monoclinic Pd₂GeO₆ (C2/m) by SevenNet-0+D3(BJ) (machine-learned potential) => ΔEf -0.70 eV atom⁻¹
tetragonal CrTiHf₂N₄ (I4̄m2) by r2SCAN+rVV10 (remark: doubtful: it includes the strain energy of another functional's geometry) => ΔEf -1.68 eV atom⁻¹
trigonal Cu₂Ag₇ (P3̄m1) by HSE06 (remark: doubtful: it includes the strain energy of another functional's geometry) => ΔEf 0.05 eV atom⁻¹
monoclinic NbSe₂Br₂ (C2/m) by r2SCAN+D3(BJ)-ATM => ΔEf -1.01 eV atom⁻¹
tetragonal Ag₃PSe₄ (I4̄2m) by r²SCAN => ΔEf -0.14 eV atom⁻¹
orthorhombic AlIn₃P₂Sb₂ (Cmm2) by MACE-MPA-0 (machine-learned potential) => ΔEf -0.19 eV atom⁻¹
tetragonal CuTiHf (I4mm) by AM05 (remark: doubtful: it includes the strain energy of another functional's geometry) => ΔEf -0.11 eV atom⁻¹
monoclinic Mg₂GeSiO₆ (P2₁/c) by r²SCAN => ΔEf -2.55 eV atom⁻¹
monoclinic Hf₃S₄Te₂ (C2/m), 2D sheet, 1 monolayer by rev-vdW-DF2 => ΔEf -1.39 eV atom⁻¹
tetragonal TlHg₂AgS₄ (I4̄2m) by HSE06 => ΔEf -0.24 eV atom⁻¹
AuAg2In (I-4m2) by GGA-PBEsol => ΔEf -0.12 eV atom⁻¹
rhombohedral TiHf₃K₄S₈ (R3̄m) by GGA-PBEsol => ΔEf -1.51 eV atom⁻¹